crystal & space group & system & method & result \\
\hline
YRuGe & P4/nmm, #129 & - & r2SCAN & enthalpy of formation -0.8 eV per atom \\
CaPtCd2 & Pnma & - & r2SCAN & enthalpy of formation -0.6 eV per atom \\
U2Zr3Sn4 & P6_3/mcm, #193 & - & r2SCAN & enthalpy of formation -0.5 eV per atom \\
LiSbO3 & Pnna, #52 & - & r2SCAN & ε∞ (r2SCAN) 3.55 \\
Cr2SeS2 & Immm, #71 & - & r²SCAN+rVV10 & enthalpy of formation -0.9 eV per atom \\
Zr3Nb2Sn3B & P6_3/mcm, #193 & - & r2SCAN & mass per unit volume 7.96 g/cm³; energy relative to competing phases -31 meV per atom; atomization energy per atom 5.75 eV per atom; density of states at the Fermi level 0.37 per eV per atom \\
HgAlF4 & C2/m & - & HSE06 & theoretical minimum direct band gap 4.95 eV; mass per unit volume 5.16 g/cm³; energy relative to competing phases 12 meV per atom \\
KSr2Rh & P-3m1 & - & r2SCAN & spectral width of the transparent region above the lowest plasmon frequency 0.00 eV; bandwidth of hyperbolic dispersion 0.00 eV; C* (CIE L*C*h) 10; CIE 1976 lightness (L*) 74; colour coordinate a* -2; b* component in CIE L*a*b* color space 9 \\
Na3YF6 & R3, #146 & - & LDA, at 0 K, by one route & spontaneous polarisation 29.9 μC cm⁻² \\
LaZn3Al & I-4m2, #119 & - & r2SCAN & mean atomic volume 20 A^3/atom \\
RbBiO2 & C2/c & - & HSE06 & ε(0) 12 \\
kesterite Cu2ZnSiSe4 & - & temperature: 300 & r2SCAN & r2SCAN Boltzmann-transport lattice thermal conductivity κl along the best-conducting direction at room temperature 5.07 W/(m·K); direction-averaged phonon thermal conductivity of the isotopically pure crystal at room temperature from the Boltzmann transport equation with r2SCAN 5.05 W/(m·K); four-phonon contribution to the total scattering rate of heat-carrying phonons at room temperature (BTE, r2SCAN) 12 %; r2SCAN BTE mean free path Λ50 at 50% thermal conductivity accumulation at room temperature 147.8 nm \\